DFT results

removal of one bromine atom from an isolated TaBr$_2$ molecule to leave TaBr by PBE0-D3(BJ)//ωB97X-D3(BJ) (remark: not checked against measurements; includes a large, rough spin-orbit shift; a ground state's spin is unsure) → dissociation energy at 0 K 4.65 eV